DFT results

Formula, Space group, Case, Theory, Remark, Result
rhombohedral Au3AgZn4, No. 166, -, PBEsol, -, atomic volume 15.3 Å3/atom
cubic ScAgZn2, No. 225, -, r2SCAN-L, -, computed band gap E_g 0.00 eV
tetragonal AlGa2PAs2, No. 119, -, TPSSh, -, computed direct band gap 2.080 eV
orthorhombic WGe5C6, No. 21, at 3 GPa, HSE06, -, density of states within about 0.4 eV of the Fermi energy 0.259 states/eV per atom
tetragonal YCuMnGe2, No. 119, "uniaxial ε_[110] = +1.5%, ε_⊥ = 0", MACE-MPA-0 (machine-learned potential), -, strain energy 1.878 meV/atom; stress along the uniaxial loading direction (positive for tension) 2.258 GPa
orthorhombic AlSbO4 (aluminum antimonate), No. 65, constrained to the AlAsO4 lattice, HSE06, -, computed band gap E_g 5.49 eV
triclinic Ge3Se4O2, No. 1, -1.2% isotropic strain within the (010) plane, PBEsol, -, lowest optical-branch frequency at the BZ center (negative for an imaginary mode) 39.87 cm^-1; ⟨ε_∞⟩ 8.184; isotropically averaged refractive index n(λ → ∞) 2.861
tetragonal diplatinum silicide, -, -, MS1, -, density of states within about 0.2 eV of the Fermi energy 0.246 states/eV per atom; mean Fermi speed 10.36 10⁵ m/s
cubic Dy2CuAu, No. 225, [110]–[001] shear strain: +4.5%, WC, -, density of states within about 0.2 eV of the Fermi energy 8.224 states/eV per atom; mean Fermi speed 0.402 10⁵ m/s; degree of spin polarisation around E_F -93.61 %; max. atomic spin moment m_s 4.700 Bohr magnetons
Se2PtS6, C2/m, -, r2SCAN+D3(BJ), -, atomic volume 20.8 Å3/atom
Hg8SeTe7, P-4m2, -, PBEsol, "metallic, and in good metals electrons carry most of the heat; the lattice part leaves out scattering by electrons, so may be too high", lowest optical-branch frequency at the BZ center (negative for an imaginary mode) 16.78 cm^-1; orientation-averaged phonon thermal conductivity at 300 K 1.039 W/(m K); κ_lat ⊥ c at 300 K 0.957 W/(m K); κ_L along the c axis at 300 K 1.203 W/(m K); isotropic average of the lattice thermal conductivity tensor at 300 K in the absence of isotopic disorder 1.041 W/(m K)
orthorhombic HfSnO4, No. 65, at 9 GPa, PBEsol, -, lowest optical-branch frequency at the BZ center (negative for an imaginary mode) 72.73 cm^-1; orientation-averaged phonon thermal conductivity at 300 K 29.08 W/(m K); isotropic average of the lattice thermal conductivity tensor at 300 K in the absence of isotopic disorder 29.57 W/(m K)
trigonal Ge2In2Te5, No. 164, -, rVV10, without LO-TO splitting, highest phonon wavenumber at q = 0 (without LO–TO splitting) 173 cm^-1
chalcopyrite copper aluminum disulfide, No. 122, uniaxially strained by +1% along [001], PET-MAD-S 1.6 (machine-learned potential), -, strain energy 0.328 meV/atom; stress along the uniaxial loading direction (positive for tension) 0.568 GPa
tetragonal ScHf2Cu3, No. 123, constrained to the ScHf2Rh3 lattice, r²SCAN, -, computed band gap E_g 0.00 eV
trigonal RbNaZn2Sb2, No. 164, -, PET-OMat-S (machine-learned potential), -, K_0 24 GPa